the study of a defect (r2SCAN, against HSE06's band edges, with one trapped carrier's self-interaction removed) predicts that Li(i) in orthorhombic YBiAl2O6 [Pmn21] has a defect formation energy E_f (EF at midgap, most favorable chemical potentials) of 3.39 eV and an energy to form the interstitial from its elemental reservoir at a mid-gap Fermi level of 0.96 eV.

r²SCAN gives the (001) surface of Ag3Hg2Zn2 [I4/mmm] an electron work function of 4.44 eV.